First-principles data

rev-vdW-DF2 predicts that Ta3P (P42/nbc) has a shortest P-Ta distance of 2.572 Å and a shortest Ta-Ta distance of 2.665 Å.